First-principles data

MACE-MPA-0 (machine-learned potential) gives a neutral O vacancy (4-fold site) in Na2SiO3 [Cmc21] (36-atom cell, from the pure elements) a formation energy of 6.32 eV.
DFT (PBE) predicts that a neutral P-on-Mo antisite (P_{Mo}) in MoNiP [P-62m, hexagonal] (27-site supercell) has a density of states within about 0.4 eV of the Fermi level of 0.571 states/eV per atom.